Computed values

With DFT-r2SCAN, we obtain for BCCeNi in No. 129 a V/N of 13 Å³ per atom.

Calculations on Cd2STe in No. 115 with HSE06+D3 yield a theoretical Eg of 1.4 eV.

With DD-RSH-CAM, we obtain for Al2SSi in No. 122 a theoretical Eg of 1.9 eV.

Calculations on C2Cl6S7 in No. 2 with r2SCAN+D4 yield a bulk modulus B0 of 8 GPa.

Calculations on AsCuMg in No. 216 with DFT-r2SCAN yield a G of 43 GPa and a modulus of elasticity in tension of 111 GPa.

With DFT-r2SCAN, we obtain for a (111)-oriented surface of Ge6Os7Sc4 in No. 229 a surface energy σ of 1.8 J/m^2.

With DFT-r2SCAN, we obtain for Nd5Hf3N8 in R-3m a bulk modulus B0 of 192 GPa.

With DFT-r2SCAN, we obtain for the (331) surface of LiMgAs in F-43m a surface energy σ of 0.7 J/m^2.